DFT-HSE06 gives orthorhombic NbPS (Immm) (crystal structure from r²SCAN, cell edges a, b, c in order of increasing length) a resistivity–mean free path product for transport along a, constant-λ approximation of 22.3 ×10⁻¹⁶ Ω m², a ρ₀λ product along b (constant mean free path approximation) of 21.5 ×10⁻¹⁶ Ω m², a c-axis ρ₀λ figure of merit in the constant-mean-free-path approximation of 79.0 ×10⁻¹⁶ Ω m² and a ρ×λ figure of merit (constant mean free path, from the isotropic average of the conductivity tensor) of 28.8 ×10⁻¹⁶ Ω m².
harmonic transition-state theory on rev-vdW-DF2 gives the reaction TiCp(NH)Cl3* → TiCp(NH)Cl2* + Cl* on N/Ti-terminated TiN(100) (remark: this method missed its lab check on barriers) a decadic logarithm of the forward rate coefficient in s⁻¹ at 200 °C of 7.9, a decadic logarithm of the forward rate coefficient in s⁻¹ at 300 °C of 8.8, a decadic logarithm of the forward rate coefficient in s⁻¹ at 400 °C of 9.5 and a log10 of the reverse rate coefficient in s⁻¹ per surface site at 300 °C, for unit coverages of the reacting species of 8.8.
PBEsol on rescaled r2SCAN geometries gives the substitutional Ti-Ti pair on Cu sites in cubic Cu (copper) (Fm-3m) (108-site supercell, pair separation 3.56 Å, lattice-site separation 3.57 Å, 4 common host neighbors) (remark: the same calculation in r2SCAN missed its lab check on indium's pairs in Cu and Ag; the interaction reaches far, so further shells and periodic images may matter) a binding energy of the complex (positive if association is favoured) of 0.049 eV.
a mean-field microkinetic model on optB88-vdW//rev-vdW-DF2 (worse than guessing on published processes) gives thermal ALD of ruthenium on Ru(0001) with Ru(CH2CHCHCH2)(CO)3 as the precursor, followed by O2 and then NH3 (doses: 10 Pa for 2 s then 100 Pa for 10 s then 100 Pa for 10 s, with 5 s purges) (remark: this model missed its lab check; the precursor already loosens a ligand as it lands; the model has no sink for the precursor's carbon, so any that stays limits growth; self-limited growth, with solid C favoured) a net Ru growth per cycle at 200 °C of 0.46 atoms/nm².
harmonic transition-state theory on rev-vdW-DF2 predicts that cleavage of hydrogen from surface-bound CH2CNH, with CH2CN and H both staying adsorbed, on RuAl(100) terminated by aluminum (remark: this method missed its lab check on barriers) has a decadic logarithm of the forward rate coefficient in s⁻¹ at 200 °C of -1.5, a decadic logarithm of the forward rate coefficient in s⁻¹ at 300 °C of 1.2, a decadic logarithm of the forward rate coefficient in s⁻¹ at 400 °C of 3.1, a log10 of the reverse rate coefficient in s⁻¹ per surface site at 300 °C, for unit coverages of the reacting species of 1.0 and a log10 γ at 300 °C, γ = reaction probability per gas-surface collision of 0.0.
RPBE//r2SCAN+rVV10 predicts that an inhibitor layer of 1-hexene (bound by BuCHCH2 → C6H11* + ½ H2) on clean (110) surface of tungsten (1.48 nm² periodic slab model) (remark: r2SCAN+rVV10 missed its lab check on layers' densities and losses) has a saturation uptake per unit area, until sites run out or further molecules gain over 1.9 eV less than the first of 3.4 molecules per nm².
DD-r2SCAN predicts that Bi on In's site in bixbyite In2O3 (Ia-3) (on the In site with 6 O neighbours at a mean 2.19 Å, net spin 0 μB at charge +2 and 1 μB at charge +1, in a metastable form at charge +2) (remark: such values missed their lab check) has a vertical photoionization energy for electron emission from charge state +1 of 2.41 eV.
HSE06 on r2SCAN+rVV10 geometries predicts that an α-In2Se3-type monolayer of In2S3 (at +2% biaxial strain, relaxed from a polar start, fourfold metal below and sixfold above) (remark: not checked against measurements) has an out-of-plane 2D polarization (positive upward) of -14.60 pC/m and an electrostatic potential difference (top vacuum minus bottom vacuum) of -1.649 V.
transition-state theory on rev-vdW-DF2//r2SCAN+rVV10 gives the reaction C5H13O2Si* + H2O → C5H14O3Si + H* at a full inhibitor layer of trimethoxy(propyl)silane (bound by Si(nPr)(OMe)3 + H* → SiC5H13O2* + CH4O; 2.5 per nm²) on amorphous HfO2 with 6.7 OH/nm² (lateral cell area 1.19 nm², under 10 Pa of gas) (remark: r2SCAN+rVV10 missed its lab check on layers' densities and losses; a higher saddle may lie on the way; one patch of a glass that a learned potential made; the loss may only thin the layer; with estimated vibrations) a log10 of the net turnover frequency in s⁻¹ at 150 °C, neglecting competing reactions of -9.6, a log10 of the net turnover frequency in s⁻¹ at 250 °C, neglecting competing reactions of -7.7, a log10 of the net turnover frequency in s⁻¹ at 350 °C, neglecting competing reactions of -6.4 and a log10 of the net turnover frequency in s⁻¹ at 450 °C, neglecting competing reactions of -5.4.
ωB97X-D3(BJ) gives gaseous TiOCl (name: chlorooxotitanium) a Ti–O interatomic distance of 1.608 angstrom, a Ti–Cl interatomic distance of 2.305 angstrom and a θ(Cl–Ti–O) of 137 degrees.
DFT-r2SCAN predicts that H at the Σ11 symmetric tilt grain boundary of bcc Mo with boundary plane (113) and tilt axis [1-10] (1 solute atom per 0.99 nm²) (remark: only its sign was checked against measurements) has a solute-induced change in the work of separation per solute atom in the Rice-Wang model, lowest-energy site on either fracture surface (negative = embrittling) of -0.67 eV and a Δ(2γ_int), solute at its most stable site on either fracture surface of -0.11 J/m^2.
DFT-r2SCAN predicts that Co substitution for Ni at the (110) TB in MnP-type NiSi (replacing Ni at the most open boundary site, coverage of one solute atom per 0.68 nm²) (remark: not checked against measurements) has a solute binding energy relative to a substitutional site in bulk NiSi, negative if bound of 0.10 eV.